{"formula": "alpha-quartz SiO2", "sg": "P3_221", "case": "Mg_Si-N_O, charge 0, spin 1/2, about C1 symmetry, nucleus: Mg with 3 O at 1.84 to 2.30 Å and 1 N at 2.10 Å, part of the defect, 2.1 Å from the atom with the most spin", "xc": "DD-PBE0 on HSE06 geometries", "CQ(²⁵Mg) [MHz]": -21.5, "spin-up minus spin-down electron count in the atom's Voronoi cell [electrons]": 0.000}